Calculated properties

MnSe [P63/mmc] (at 8 GPa) was studied in PET-OMat-S (machine-learned potential) (remark: not the ground state; without LO-TO splitting), where its highest Γ-point phonon frequency equals 221 1/cm.
Within DFT-PBE, InGaSb2 [P3m1] (remark: doubtful) is found to have a c44 of 18.57 GPa, a Poisson's ratio (Voigt–Reuss–Hill average) of 0.261, a Vickers hardness predicted by an empirical model of 3.407 GPa, an isotropic aggregate VP of 3.612 km/s, a polycrystalline transverse sound velocity of 2.055 km/s and a θD^el of 211.5 K.
LiInO2 (lithium indium oxide) [P4/mmm] (at 20 GPa) was studied in vdW-DF2, where its average volume per atom equals 10.0 Å³/atom.
Within SevenNet-0 (machine-learned potential), Ge2Si3C3Sn2 [R3m] (remark: without LO-TO splitting) is found to have a highest Γ-point phonon frequency of 816 1/cm.
CuCo2Ni [Pmm2] was studied in DFT-PBE, where its E_f equals 0.09 eV/atom.
Within SevenNet-l3i5 (machine-learned potential), Pb2SrHfO6 [Fm-3m] is found to have a softest optical mode frequency at q = 0 (negative if unstable) of -213.6 1/cm.
Ga5As4Sb [Imm2] (+1.5% isotropic strain within the (010) plane) was studied in GFN1-xTB (tight binding), where its average volume per atom equals 25.5 Å³/atom.
Within GFN1-xTB (tight binding), a two-dimensional structure of WS2 (tungsten disulfide) (uniaxial ε = -0.5% along the shortest lattice translation) is found to have a softest optical mode frequency at q = 0 (negative if unstable) of 308.3 1/cm.